Calculated properties

Compound & Symmetry & System & Functional & Remark & Result \\
\hline
ordered Hg0.25Zn0.75Se0.5Te0.5 & #156 & uniaxial strain ∥ [11-20]: +1.5% & BLYP & - & volume 31 Å³/atom \\
LiCuHfBr6 & R3 & +2.25% shear strain between [1-100] and [0001] & DD-PBE0 & - & calculated band gap 4.0 eV \\
SrMg3SnN4 & #8 & under biaxial strain of +0.75% in the (001) plane & evGW@r2SCAN & - & calculated band gap 2.6 eV \\
KGaAsH & #156 & - & DFT (LDA) & - & hole mass (harmonic mean over directions) 0.194 m_e \\
NbMo2Se2Te4 & #156 & under biaxial strain of -1.5% in the (0001) plane & DFT-HSE06 & - & density of states within about 0.2 eV of the Fermi level 0.404 states/eV per atom \\
β-vanadium pentoxide & - & uniaxial strain ∥ [100]: +2.4% & r2SCAN+D3(BJ) & - & energy relative to the unstrained cell 3.068 meV/atom \\
Zr3Nb5Pd2 & Amm2 & - & DFT-r2SCAN & - & bulk modulus 143 GPa \\
La3Zn2Ga & #123 & - & DFT-r2SCAN & - & density of states within about 0.2 eV of the Fermi level 1.030 states/eV per atom \\
YSc2Ga3N6 & #164 & - & r2SCAN+rVV10 & - & electron effective mass 0.34 m_e \\
Sr2K2NiO2S2 & I4/mmm & - & DFT-PBEsol & - & density of states within about 0.2 eV of the Fermi level 0.399 states/eV per atom; spin polarisation near the Fermi level -67.29 %; shear modulus (Hill average) 28.69 GPa; Young's modulus (Hill average) 74.01 GPa; elastic constant C11 93.76 GPa; elastic constant C12 63.76 GPa \\
GaSb2BP4 & #6 & - & DFT-HSE06 & - & volume 22 Å³/atom \\
Mo5CuAl2 & P-4m2 & - & DFT-r2SCAN & - & density of states within about 0.2 eV of the Fermi level 0.576 states/eV per atom \\
ZrSnNi4 & #216 & at p = 2.5 GPa & DFT-r2SCAN & - & lattice constant a 6.836 Å; density 9.246 g/cm³; mean distance to the nearest neighbour 2.553 Å; mean distance from the Sn site to its 16 nearest neighbours 2.866 Å \\
RhAsTe & #198 & - & DD-RSH-CAM+SOC & - & calculated band gap 0.8 eV \\
In2YSi2 & #139 & - & vdW-DF2 & doubtful: it includes the strain energy of another functional's geometry & formation energy 0.2 eV/atom \\
CsIF6 & R-3m & - & DFT-PBEsol & - & bulk modulus 12 GPa \\